Computed values

When the reaction CH3CHCH2* → CH3CCH2* + H* on Al-terminated RuAl(100) is calculated with RPBE//rev-vdW-DF2 (remark: not checked against measurements), the surface reaction energy ΔE, each adsorbate in its own cell is 0.36 eV.
We ran optB88-vdW//r2SCAN+rVV10 on the reaction HfCp(NMe2)3 → C11H22HfN3* + H* (by C-H scission; HfCp(NMe2)3 = (cyclopentadienyl)tris(dimethylamido)hafnium) on bare Ru(0001) (1.01 nm² cell) (remark: not checked against measurements) and found that its ΔE, separated reactants → adsorbed products is -3.07 eV.